Computed values

Q: What does r2SCAN give for Ba13O [No. 146] (no spin)?
A: The ρ is 3.36 g/cm³, the E_coh is 2.45 eV per atom and the N(EF) is 1.337 per eV per atom.

Q: What does PBE give for Al2Ga2Pu [No. 139]?
A: The ρ is 7.51 g/cm³, the formation energy with respect to competing phases is 6 meV/atom, the E_coh is 3.40 eV per atom and the N(EF) is 1.41 per eV per atom.

As measured, BaCO3 (Pnma) has a density of 4.3 g/cm³ (synthetic).
Task: estimate the r2SCAN+rVV10 result for BaCO3 [R3m].
Answer: ρ 4.55 g/cm³, formation energy with respect to competing phases 18 meV/atom and E_coh 6.17 eV per atom

Q: What does PBE give for Gd3O4 [C2/m]?
A: The ρ is 7.93 g/cm³, the formation energy with respect to competing phases is 54 meV/atom and the E_coh is 6.61 eV per atom.

Q: What does r2SCAN+U give for iron(II) perrhenate (FeRe2O8) [No. 12]?
A: The ρ is 4.48 g/cm³ and the formation energy with respect to competing phases is 13 meV/atom.

Task: estimate the r2SCAN+U result for Ba3FeO7Ru [No. 107].
Answer: ρ 6.46 g/cm³ and N(EF) 0.06 per eV per atom

Q: What does r2SCAN give for hafnium oxide phosphate (Hf2O(PO4)2) [No. 12]?
A: The ρ is 5.52 g/cm³, the formation energy with respect to competing phases is -20 meV/atom and the E_coh is 6.58 eV per atom.

Task: estimate the r2SCAN result for Cr2IrSi2V3 [No. 25].
Answer: ρ 8.34 g/cm³, formation energy with respect to competing phases 65 meV/atom, E_coh 5.15 eV per atom and N(EF) 0.59 per eV per atom

Q: What does r2SCAN give for Ta2ReCo [Fm-3m] (no spin)?
A: The ρ is 16.53 g/cm³, the E_coh is 7.21 eV per atom and the N(EF) is 1.32 per eV per atom.

Task: estimate the PBE result for S4Tl4Zr [No. 9].
Answer: ρ 5.87 g/cm³, formation energy with respect to competing phases 38 meV/atom and E_coh 3.71 eV per atom

Q: What does PBE give for V3HC2O2 [P-3m1]?
A: The ρ is 5.02 g/cm³, the E_coh is 6.13 eV per atom and the N(EF) is 0.51 per eV per atom.

Q: What does r2SCAN give for B2Na3O12Ta3 [No. 189]?
A: The ρ is 5.44 g/cm³, the formation energy with respect to competing phases is 49 meV/atom and the E_coh is 6.46 eV per atom.

Experiment gives H2O (I41/amd) a density of 1.5 g/cm³ (ice VIII, 98 K, quenched, metastable at 1 atm, X-ray diffraction). Experiment gives H2O (hexagonal, P63/mmc) a cohesive energy of 3.3365 eV per atom (0 K).
Q: What does r2SCAN+rVV10 give for water (H2O) [No. 141]?
A: The ρ is 1.64 g/cm³, the formation energy with respect to competing phases is -344 meV/atom and the E_coh is 3.57 eV per atom.

Task: estimate the r2SCAN result for ZrTi2N [Cmmm].
Answer: ρ 5.51 g/cm³, E_coh 6.07 eV per atom and N(EF) 0.37 per eV per atom

Q: What does HSEsol give for AuS2Tl [No. 47]?
A: The ρ is 7.76 g/cm³.

In experiments on Li2B4O7 (I41cd), the density is 2.45 g/cm³ (single crystal).
Q: What does r2SCAN give for lithium tetraborate (Li2B4O7) [No. 5]?
A: The ρ is 2.24 g/cm³, the formation energy with respect to competing phases is 68 meV/atom and the E_coh is 6.20 eV per atom.

Task: estimate the r2SCAN+U result for FeLa2O6Rh [No. 148].
Answer: ρ 7.22 g/cm³ and formation energy with respect to competing phases 9 meV/atom

Q: What does r2SCAN give for ordered Sr0.5Ca1.5Sn [No. 122]?
A: The ρ is 3.28 g/cm³, the formation energy with respect to competing phases is 48 meV/atom and the E_coh is 3.17 eV per atom.

Q: What does r2SCAN give for CoLi5N2 [No. 47]?
A: The ρ is 2.38 g/cm³ and the E_coh is 3.16 eV per atom.

Task: estimate the PBE result for AsCoS6 [No. 173].
Answer: ρ 2.90 g/cm³, formation energy with respect to competing phases 45 meV/atom and E_coh 3.43 eV per atom

Q: What does PBE give for BO4V [No. 156]?
A: The ρ is 1.69 g/cm³, the formation energy with respect to competing phases is 31 meV/atom and the E_coh is 6.34 eV per atom.

Task: estimate the r2SCAN result for lithium barium phosphate (LiBaPO4) [No. 173].
Answer: ρ 4.03 g/cm³, formation energy with respect to competing phases 8 meV/atom and E_coh 5.55 eV per atom

Task: estimate the r2SCAN result for Bi2O5V [No. 36].
Answer: ρ 7.78 g/cm³, formation energy with respect to competing phases 56 meV/atom and E_coh 4.74 eV per atom

Q: What does r2SCAN give for LiLuO2 [No. 156]?
A: The ρ is 7.10 g/cm³, the formation energy with respect to competing phases is 59 meV/atom and the E_coh is 5.98 eV per atom.

Task: estimate the PBE result for half-Heusler AsIrZr [No. 216].
Answer: ρ 10.21 g/cm³, formation energy with respect to competing phases -13 meV/atom and E_coh 6.42 eV per atom

Q: What does r2SCAN give for Cl6Pb2Yb [No. 11] (no spin)?
A: The ρ is 4.93 g/cm³, the E_coh is 3.49 eV per atom and the N(EF) is 0.537 per eV per atom.

Q: What does PBE give for KLaPdO3 [C2/m]?
A: The ρ is 5.55 g/cm³, the formation energy with respect to competing phases is 8 meV/atom and the E_coh is 5.00 eV per atom.

Q: What does r2SCAN give for Na2Pb3Rh6Tl2 [No. 156]?
A: The ρ is 11.17 g/cm³, the formation energy with respect to competing phases is 18 meV/atom, the E_coh is 3.75 eV per atom and the N(EF) is 0.52 per eV per atom.

Experiment gives KTaO3 (cubic, Pm-3m) a density of 7.015 g/cm³ (single crystal).
Task: estimate the r2SCAN result for defect pyrochlore potassium tantalate.
Answer: ρ 6.02 g/cm³, formation energy with respect to competing phases 47 meV/atom and E_coh 6.35 eV per atom

Q: What does r2SCAN give for FeOsSc4Tl2 [No. 123]?
A: The ρ is 8.80 g/cm³, the formation energy with respect to competing phases is 56 meV/atom, the E_coh is 4.47 eV per atom and the N(EF) is 0.50 per eV per atom.

Task: estimate the r2SCAN+rVV10 result for AcAuSn [No. 216].
Answer: ρ 9.94 g/cm³, formation energy with respect to competing phases 72 meV/atom and E_coh 4.57 eV per atom

Task: estimate the r2SCAN result for CoSiTa [No. 189] (no spin).
Answer: ρ 11.29 g/cm³, E_coh 6.33 eV per atom and N(EF) 0.596 per eV per atom